DFT results

Ti5TaN6 in No. 12 by r2SCAN meta-GGA -> Ti 3d orbital occupancy per atom 2.5, occupied Ti 3d band center relative to the Fermi level -4.02 eV, Ta 5d orbital occupancy per atom 3.1, occupied Ta 5d band center relative to the Fermi level -5.07 eV, N 2p orbital occupancy per atom 4.2, occupied N 2p band center relative to the Fermi level -5.84 eV
Cs2PtAs2S6 in No. 147 by r2SCAN+rVV10 shifted to the HSE06 gap -> ordinary-ray index of refraction at a wavelength of 589 nm 3.09, real part of the refractive index for E ∥ c at 589 nm 2.55
PdReCl6 in No. 12 by r2SCAN+rVV10 -> Re-projected spin moment magnitude from a calculation with spin-orbit coupling 1.68 μB
Ti2RuPd in No. 123 by r2SCAN meta-GGA -> interband contribution to ε2 at 0.5 eV 51, interband contribution to ε2 at 0.75 eV 37, interband contribution to ε2 at 1 eV 24, interband contribution to ε2 at 1.25 eV 18, interband contribution to ε2 at 1.5 eV 14, interband contribution to ε2 at 2 eV 18
double perovskite La2ZnRhO6 by HSE06 hybrid DFT -> theoretical band gap 1.46 eV
VNi5Ga4 in P4/mmm by r2SCAN meta-GGA -> free-carrier plasma energy without interband screening 5.10 eV, lowest principal unscreened plasma frequency 4.59 eV, lowest-energy plasmon 15.32 eV, plasmonic quality factor −ε1/ε2 at 633 nm 0.10, solar-weighted absorptance of an optically thick sample 42 %, visible light transmittance of a 10 nm film 33 %
SbNS2Cl6 in No. 71 by r2SCAN+rVV10 shifted to the HSE06 gap -> theoretical energy difference ΔE (absorption onset minus band gap) 0.49 eV, threshold energy for direct absorption of 10 per micrometer 3.25 eV, α_direct at λ = 589 nm 0.00 per μm, photovoltaic efficiency limit of a 0.5 μm film from direct optical transitions 3.5 %
C2H5BrN6PbS in No. 14 by r2SCAN+rVV10 -> mean Bader effective charge QB of Pb 1.27 e, mean Bader effective charge QB of C 1.20 e, mean Bader effective charge QB of N -0.83 e, mean Bader effective charge QB of H 0.43 e, mean Bader effective charge QB of S -0.14 e, mean Bader effective charge QB of Br -0.71 e
KOsH2Cl8 in No. 2 by r2SCAN+rVV10 -> density-of-states mass of conduction electrons 18 mₑ, effective conduction band density of states (300 K) 1.9e+21 cm^-3, separation between the lowest conduction band and the next one of the same spin 0.00 eV, mh 6.4 mₑ, valence-band density-of-states effective mass 6.9 mₑ, effective density of states in the valence band at room temperature 4.6e+20 cm^-3
ScPdAl4 in No. 63 by r2SCAN meta-GGA -> formation energy from the elements -0.57 eV per atom
V3Rh5 in No. 38 by r2SCAN meta-GGA -> ρ × λ (worst axis) 22.1 ×10⁻¹⁶ Ω m²
C15H10Cl2O2 in P-1 by r2SCAN with spin–orbit coupling -> electronic band gap at the r2SCAN+SOC level 1.85 eV
Mg2Pd4Al3 in No. 12 by r2SCAN meta-GGA -> shear modulus of elasticity 44.6 GPa, Young's modulus E 118 GPa, lateral contraction ratio ν 0.32, theoretical density 6.60 g/cm³, inverse volume compressibility 107 GPa, A^U 1.1
LiCoPdF6 in No. 102 by r2SCAN+U shifted to the HSE06 gap -> theoretical energy difference ΔE (absorption onset minus band gap) 0.02 eV, threshold energy for direct absorption of 10 per micrometer 2.35 eV, α_direct at λ = 589 nm 1.7 per μm, photovoltaic efficiency limit of a 0.5 μm film from direct optical transitions 28.1 %
CaNiSi4O10 in No. 3 by r2SCAN+U -> μ_0M_s 0.11 T
Ru2HfSi in No. 123, 99Ru Mössbauer spectrum by r2SCAN meta-GGA -> Ru IS vs. Ru metal -0.40 mm/s, nuclear quadrupole coupling constant of ruthenium 0.35 mm/s, principal component of the electric field gradient at the ruthenium site 4.51 ×10²¹ V/m², η of the EFG at Ru 0.92